Simulation summary

Q: What does HSE06@PBE give for MgHg2ZnSe4 in #25 (constrained to the MgHg2ZnS4 lattice)?
A: The calculated smallest valence-to-conduction band gap at the same k-point is 1.335 eV.

Task: estimate the PBE result for ZrTiH2 in #47 (under biaxial strain of -2% in the (010) plane).
Answer: a-axis lattice constant 3.007 Å, b-axis length 3.209 Å, lattice parameter c 4.703 Å, density 5.162 g/cm³, mean distance to the closest neighbouring atom 1.911 Å and shortest Ti nearest-neighbour distance 1.872 Å

Task: estimate the PBEsol result for L10 MnGa in #123 (ferromagnetically ordered).
Answer: density of states within about 0.4 eV of the Fermi energy 0.521 states/eV per atom, spin polarization ratio near the Fermi energy -30.78 % and maximum spin magnetic moment on a single atom 2.416 Bohr magnetons

Q: What does MACE-MPA-0 (machine-learned potential) give for AgCrSSe in #160?
A: The elastic stiffness coefficient c44 is 17.57 GPa.

Task: estimate the PBE+D3(BJ) result for WSeTe in #187.
Answer: ΔE vs. P63mc order 4.696 meV per atom

Q: What does HSE03 give for a freestanding sheet of chromium(III) chloride (CrCl3)?
A: The electron affinity (EA) is 4.7 eV.

Task: estimate the PBE result for WGa2B2 in #44 (under biaxial strain of -2.4% in the (100) plane).
Answer: atomic volume 12 Å^3/atom

Q: What does PET-OMAD-S (machine-learned potential) give for Ba2SrCaTi4O12 in #139 (-3% (110) biaxial strain, out-of-plane dimension fixed)?
A: The elastic strain energy is 30.25 meV per atom and the direction-averaged in-plane stress σip (positive for tension) is -14.40 GPa.

Task: estimate the rev-vdW-DF2 result for Si5C4Sn in #160 (under 1.5 GPa pressure).
Answer: atomic volume 13 Å^3/atom

Q: What does PBE+D3 give for In4PAs3 in #160 (under 2 GPa pressure)?
A: The atomic volume is 27 Å^3/atom.

Task: estimate the r2SCAN result for sodium trichloromercurate (NaHgCl3) in #221.
Answer: calculated energy band gap 0.0 eV

Q: What does MACE-MPA-0 (machine-learned potential) give for sodium lanthanum titanate (NaLaTi2O6) in #121?
A: The atomic volume is 12 Å^3/atom.